First-principles data

r2SCAN meta-GGA run on TiSe [Pnma, orthorhombic] (remark: metallic, and in good metals electrons carry most of the heat) finished: Pugh's ratio B/G = 1.58, longitudinal wave speed cL = 5.76 km/s, transverse acoustic velocity = 3.38 km/s, average acoustic velocity = 3.74 km/s, θD = 429 K, minimum lattice thermal conductivity κ_min = 1.0 W/mK